According to DD-PBE0 on HSE06 geometries, a Li–Li defect pair (Li_Al–Li_Al) in wurtzite aluminum nitride (#186) (charge -1, spin 1/2, about C1 symmetry, nucleus: Li with 3 N at 1.93 to 1.96 Å, part of the defect, 3.1 Å from the atom with the most spin) (remark: the ground state is unsure) has a ⁷Li isotropic hyperfine coupling constant of -0.53 MHz, a ⁷Li dipolar hyperfine coupling T (A∥ = a_iso + 2T) of 0.74 MHz, a CQ(⁷Li) of -0.46 MHz and a net spin within the atom's Voronoi cell of 0.004 electrons.
At the r²SCAN level, the C_Si substitutional defect near the nitrided SiO2/4H-SiC(11-20) interface (4H-SiC side of interface 1, depth 3.7 Å, site with 4 C neighbors) (remark: one site in one model; shallow levels aren't counted) shows a thermodynamically stable charge state over the entire 4H-SiC band gap of 0.00 e.
According to B3LYP-D4/C-PCM, the fourth transition state in the aqueous cleavage of the Si-N bond of SiCl(OH)2-NHSiH3 (a cluster model of nitride with leftover Cl) by HO2⁻ (keeping its O-O bond) (3 further explicit waters, etchant at 1 mol/L, associative path; at this point: Si-N breaks) has a silicon–nitrogen separation along the bond to the leaving group of 2.416 Å and an absolute value of the imaginary frequency of 181 1/cm.
According to binary-encounter-Bethe (BEB) theory on G0W0 levels//ωB97X-D3(BJ), gaseous NiHCl (name: chlorohydridonickel) (remark: not checked against measurements) has a Maxwellian electron-impact ionization rate coefficient at Te = 2 eV of 1.5e-16 m³/s, a Maxwellian electron-impact ionization rate coefficient at Te = 3 eV of 1.4e-15 m³/s, a Maxwellian electron-impact ionization rate coefficient at Te = 5 eV of 9.4e-15 m³/s and a Maxwellian electron-impact ionization rate coefficient at Te = 10 eV of 4.9e-14 m³/s.
According to HSE06 on r2SCAN geometries, an O atom (bonded to 1 In and 2 Ga; 3.43 Å from the defect) at interstitial H (charge -1; as H on metal; nearest metals Ga at 1.8 Å, In at 2.0 Å, In at 2.1 Å, Ga at 3.0 Å and Ga at 3.6 Å) in amorphous In-Ga-O with In:Ga = 1:2 (remark: such values missed their lab check; a learned potential made the glass; usually not the lowest form at this charge) has a nuclear quadrupole coupling constant C_Q of ¹⁷O of 5.29 MHz.
At the HISS level, a Zn-for-Ti substitution (Zn_Ti) in tetragonal strontium titanate (#140) (M_tot = 0 μ_B at q = 0, M_tot = 1 μ_B at q = -1) (remark: one charge is never the lowest (negative U); depends on the cell's size; may include a distortion of the host itself) shows a ΔQ (0/-1) of 5.78 amu^½ Å and a peak atomic displacement for the 0/-1 charge-state pair of 1.13 Å.
At the transition-state theory with Eckart tunneling on r2SCAN-D4//ωB97X-D3(BJ) level, the gas-phase protolysis Si(OCH3)4 + CH3SH → Si(OCH3)3(SCH3) + CH3OH (remark: the same calculation in ωB97M-V missed its lab check on rates) shows a decadic logarithm of the reaction rate constant in cm³ per molecule per second at 100 °C in the high-pressure limit of -32.1, a decadic logarithm of the reaction rate constant in cm³ per molecule per second at 200 °C in the high-pressure limit of -28.5, a decadic logarithm of the reaction rate constant in cm³ per molecule per second at 300 °C in the high-pressure limit of -26.0 and a decadic logarithm of the reaction rate constant in cm³ per molecule per second at 400 °C in the high-pressure limit of -24.3.
According to rev-vdW-DF2 on r2SCAN+rVV10 geometries, one Cl2 molecule in amorphous GeS2 (remark: not checked against measurements; a learned potential made the glass; for the intact gas, which may also react with the glass) has an E_sol (most stable site, vs. free gas, < 0 if bound, median of 5 cells) of -0.58 eV.
At the r²SCAN level, a Na–La defect pair (Na_Ca–La_Ca) in α-calcium fluoride (ground-state configuration in each charge state) (remark: the supercell may bias an open shell's anisotropy; not checked against measurements) shows a lowest of the three principal elastic dipole components, charge -1, Fermi level pinned to the VBM (positive = lattice dilation) of 7.4 eV, an elastic dipole P_mid (intermediate eigenvalue, positive for outward expansion of the crystal), charge -1, EF = VBM of 9.0 eV and a P_max(q = -1, EF = E_VBM), largest eigenvalue of the elastic dipole tensor (positive = expansion) of 9.9 eV.
According to RPBE//r2SCAN+rVV10, a neutral Te atom on Ge's site in Ge(001)-(2×1):H (1.28 nm² supercell) (remark: r2SCAN+rVV10 missed its lab check) has a segregation energy from layer 9 to layer 2, negative if favorable of -0.44 eV, a segregation energy from the ninth to the third atomic layer (between the dimer rows), negative if favourable of -0.25 eV, a segregation energy from layer 9 to layer 4 (between dimer rows), negative if favorable of -0.21 eV, an E_seg(9→4), site below a dimer row, negative = favourable of 0.09 eV, an energy of the atom in the sixth layer relative to the ninth layer of -0.02 eV and a segregation energy, layer 9 → top layer, referenced to ½ H2 for the H released from that site, negative if favourable of -1.76 eV.
According to r2SCAN+rVV10, ZrO2:Ga (Pca2₁, 6.25% cation-site substitution, 1.56% of O sites vacant for charge balance) (on a (001) polar-phase template at -1% epitaxial strain, in its own energetically favored orientation, one Zr30Ga2O63 quasirandom configuration) (remark: not checked against measurements) has an energy referenced to the polar Pca21 film of 0.0 meV per formula unit.
At the PBEsol (partly with r2SCAN force constants) + T-matrix and Boltzmann transport level, a Nb-for-Ga substitution (Nb_Ga) in wurtzite gallium nitride (charge state +1, 1 unpaired electron, free-carrier scattering neglected, defect concentration 1×10²⁰ cm⁻³, directionally averaged) (remark: the same calculation in r2SCAN missed its lab check on dopants that give free carriers; the defect's scattering is probably a little low; leaves out scattering by the defect's spin or reorientation; from a small supercell, whose images affect the defect strongly; sensitive to a small gap between the defect's levels) shows a lattice thermal conductivity (T = 300 K, boundary mean free path Λb = 20 nm) of 16.5 W/(m·K), a lattice thermal conductivity (T = 300 K, boundary mean free path Λb = 100 nm) of 36.4 W/(m·K) and a lattice thermal conductivity (T = 300 K, boundary mean free path Λb = 1000 nm) of 64.2 W/(m·K).
According to LC-ωPBE-D3(BJ)/SMD//B3LYP-D4, Ti–O bond cleavage in the titanium silicate cluster model Ti(OSiH3)2(OH)–OSiH3 by HF with H3O⁺ in aqueous solution (3 extra explicit H2O, [preassociated etchant] = 1 M, via initial coordination of the entering group to the metal) (remark: this method missed its lab check; in ωB97M-V/SMD it lies below a neighboring minimum, so is no barrier from that side; includes the metal's uptake of water; the metal may hold too few waters; forms with a further bridge, which can be much lower, were left out) has a relative free energy of the second transition structure (H transfer) at 25 °C, with the sum of the isolated reactants set to zero of -26.7 kJ/mol.
At the r2SCAN ΔSCF level, an O atom (neighbours In at 2.00 Å (which has 5 O), In at 2.04 Å (5 O), In at 2.10 Å (5 O); 2.44 Å from the defect) at an O vacancy holding two H (charge 0; as two H on metals; the missing O was bonded to 1 In, 1 Ga and 2 Zn; nearest metals Ga at 1.6 Å, Zn at 1.9 Å, In at 2.5 Å, Zn at 2.7 Å and Zn at 3.4 Å) in amorphous mixed oxide of indium, gallium and zinc in the atomic proportions 4:2:3 (remark: not checked against measurements; a learned potential made the glass) shows an EB(O 1s) − ⟨EB(O 1s, defect-free film)⟩ of -0.53 eV.
At the r2SCAN on r2SCAN+rVV10 geometries level, an O atom (bonded to C and Si, and to Ni of the surface) of intact adsorbed Si(OEt)4 on bare (010) surface of NiSi (space group Pnma, b < a and b < c) (adsorbed at a surface density of 0.44 × 10¹⁴ per cm²) (remark: the thin slab distorts; the surface is metastable, as it has a lower form) shows an atoms-in-molecules (AIM) charge on O in the ground state of -1.39 e, a Bader charge of O with the core hole (hole charge included) of -0.82 e and a screening electrons gained by the adsorbate with the core hole (Bader count, which overstates charge transfer) of 0.32.
According to harmonic transition-state theory on RPBE//rev-vdW-DF2, the reaction Rh(acac)(cod)* + O* → Rh(acac)* + cyclo[CH(O)CH2CH2CHCHCH2CH2CH]* on Rh(111) precovered with 5.1 O per nm² (1.57 nm² cell, acac: acetylacetonate, cod: 1,5-cyclooctadiene) (remark: the barrier may be far too high, as the path may not begin at the reactant's lowest pose; the path may rise further; only an estimate, as no saddle converged; may be too fast, as any rise to the separated fragments isn't counted) has a 200 °C forward rate constant per site at unit coverages, log10(k/s⁻¹) of -20.3, a 300 °C forward rate constant per site at unit coverages, log10(k/s⁻¹) of -14.5 and a 400 °C forward rate constant per site at unit coverages, log10(k/s⁻¹) of -10.4.
According to r2SCAN on HSE06 geometries, an Al–Al defect pair (Al_Zr–Al_Zr) in monoclinic zirconia (#14) (charge -1, spin 1/2, about C1 symmetry, nucleus: Zr with 7 O at 2.09 to 2.25 Å, 4.0 Å from the atom with the most spin) (remark: this charge is never the stable one; the isotropic part is numerically unsure by about 3 MHz; the isotropic part lacks core polarization; in a test radical the isotropic part was over 25% off the all-electron value) has a ⁹¹Zr Fermi contact term A_iso of 0.12 MHz.
At the RPBE//rev-vdW-DF2 level, atomic Ru adsorbed on Al/Ru-terminated RuAl(110) (remark: the same calculation in rev-vdW-DF2 missed its lab check) shows a formation energy relative to Ru(s) of 1.42 eV.
According to HSE06, a Ru-for-Ti substitution (Ru_Ti) in rutile (titanium dioxide) (charge +1, spin 3/2, about D2h symmetry, nucleus: O with 3 Ti at 1.95 to 1.97 Å, 3.55 Å from the atom with the most spin, mean of 4 alike) has an isotropic ¹⁷O hyperfine constant A_iso of -0.30 MHz, a ¹⁷O dipolar hyperfine coupling T (A∥ = a_iso + 2T) of 0.24 MHz, a quadrupolar coupling constant χ of oxygen-17 of 1.73 MHz, a ηQ of 0.82, a net spin within the atom's Voronoi cell of 0.005 electrons and a Np↑ − Np↓ in the atom's PAW sphere of 0.004 electrons.
According to PBEsol, Pt_i migration in zircon-type ZrSiO4 (path: the lowest for long-range travel along one line, charge 0) (remark: not checked against measurements) has a migration energy of 0.85 eV.
According to PBEsol, a 6-atom Al cluster on α-cristobalite SiO2(101) with 2.4 OSiMe3 and 2.4 OH per nm² (lowest form found, unreacted with the surface) (remark: the same calculation in r2SCAN+rVV10 missed its lab check; may include a change of the surface itself; an atom lies within the surface; includes the cost of raising sunken adatoms to the surface; rests on an intact structure that is metastable against reacting with the surface) has an energy released per atom when isolated adatoms aggregate into the cluster (positive if exothermic) of 1.48 eV and an energy cost of splitting off one atom as an isolated adatom of 2.43 eV.
According to HSE06, Zn on Si's site near the interface of pseudomorphic Si0.75Ge0.25 on Si(001) (distance from interface 1 into Si0.75Ge0.25 = 2.0 Å, 4 bonds to Si) (remark: one site in one model; this method missed its lab check) has a vertical charge transition level above the Si0.75Ge0.25 VBM (charge -1 → -2) of 0.51 eV, a structural relaxation energy after vertical charging, q = -1 to q = -2 of 0.11 eV and a ΔQ (-1/-2) of 1.6 amu^½ Å.
At the PBEsol on r2SCAN geometries level, Pd_i migration in cubic tungsten (#223) (remark: the same calculation in r2SCAN missed its lab check) shows a maximum saddle-point energy along the path, referenced to the guest atom on a substitutional site of 7.29 eV.
According to PBEsol on r2SCAN geometries, K solute in cubic iridium (#225) (remark: the same calculation in r2SCAN missed its lab check on differences between solutes) has an equilibrium Ea for diffusion via vacancies, from the ground-state site of 3.82 eV.
According to TASK, Ga replacing Hf near the interface of an amorphous HfO2 layer on amorphous In3GaZn2O8 (at a depth of 2.0 Å in amorphous HfO2 from interface 2, 7-fold coordinated by O) (remark: one site in one model; shallow levels aren't counted) has a most stable defect charge state with the Fermi energy at the amorphous In3GaZn2O8 valence-band edge of 1 e and a stable defect charge for the Fermi level at the bottom of the conduction band of amorphous In3GaZn2O8 of -1 e.
At the harmonic transition-state theory on rev-vdW-DF2 level, cleavage of SiH3Cl* into SiH2Cl* + H* on a CoSi2(111) slab terminated by Si and pre-covered by 3.6 CO per nm² (supercell area of 1.12 nm²) (remark: this method missed its lab check on clean surfaces' barriers; DFT didn't follow the whole path) shows a log10(k1/s⁻¹), forward step, T = 200 °C of 3.6, a log10(k1/s⁻¹), forward step, T = 300 °C of 5.1, a log10(k1/s⁻¹), forward step, T = 400 °C of 6.1, a log10 of the reverse rate constant in s⁻¹ at 300 °C, per site at unit coverages of 2.5 and a base-10 logarithm of the reaction probability per incident gas molecule at 300 °C, if not blocked by the layer of -6.9.
According to TASK, oxygen interstitial near the heterointerface of an amorphous ZrO2 film on amorphous Al2O3 (interface 1, 4.3 Å into a-ZrO2, charge +2: bonded to 1 O + 2 Zr, charge -2: bonded to 3 Zr) (remark: one site in one model; one charge is only metastable; the glass itself may hold the carrier; its depth differs with its charge; the same calculation in HSE06 missed its lab check) has an Et − Ev (+1/0), a-ZrO2 of -0.04 eV.
According to PBEsol on HSE06 geometries, Al on B's site next to Si on B's site in h-BN (P63/mmc) (at the measured lattice, charge 0, spin 1/2, about C1 symmetry, nucleus: Si with 3 N at 1.68 to 1.71 Å, part of the defect and with the most spin) has a net spin within the atom's Voronoi cell of 0.550 electrons.
At the LAK ΔSCF on r2SCAN geometries level, an O atom (neighbours Ga at 1.86 Å (which has 4 O), Ga at 1.91 Å (5 O), In at 2.14 Å (6 O); 3.73 Å from the defect) at an O vacancy (charge +2; the missing O was bonded to 1 In and 2 Ga; nearest metals Ga at 2.5 Å, In at 2.7 Å, In at 3.4 Å, Ga at 3.6 Å and Ga at 3.7 Å) in amorphous In-Ga oxide (In:Ga = 1:5) (remark: not checked against measurements; a learned potential made the glass; includes a lasting rearrangement of the glass; without the cell's charged background, about 0.2 eV higher per unit of positive charge) shows an EB(O 1s) − ⟨EB(O 1s, defect-free film)⟩ of -0.42 eV.
According to r2SCAN on r2SCAN+rVV10 geometries, an O atom (in C4CoO4; bonded to C; O-C 1.16 Å; one of 6 alike) of reacted Co2(CO)8 (split into 2 × C4CoO4 (on Cu)) on bare Cu(111) (coverage 1.14 per nm²) (remark: other products may be lower) has an atoms-in-molecules (AIM) charge on O in the ground state of -1.14 e, a Bader charge of O with the core hole (hole charge included) of -0.75 e and a screening electrons gained by the adsorbate with the core hole (Bader count, which overstates charge transfer) of 0.87.
At the HSE06 on r2SCAN+rVV10 geometries level, polar orthorhombic (Pca21) HfO2 with Al on 6.25% of the cation sites and Nb on 6.25% of the cation sites (clamped to the polar phase's (001) plane at +2% biaxial strain, in its own lowest orientation, one quasi-random Hf28Al2Nb2O64 cell) (remark: not checked against measurements) shows an E − E(monoclinic film) of 75.3 meV per formula unit.
At the G0W0@ωB97X-D3(BJ)//ωB97X-D3(BJ) level, gaseous GeMe3(OMe) (name: methoxytrimethylgermane) shows a BE of occupied level 1 (levels counted from the highest, degeneracies grouped) of 9.8 eV, a BE of occupied level 2 (levels counted from the highest, degeneracies grouped) of 10.5 eV, a BE of occupied level 3 (levels counted from the highest, degeneracies grouped) of 11.2 eV, a BE of occupied level 4 (levels counted from the highest, degeneracies grouped) of 13.7 eV, a BE of occupied level 5 (levels counted from the highest, degeneracies grouped) of 13.9 eV and a BE of occupied level 6 (levels counted from the highest, degeneracies grouped) of 14.4 eV.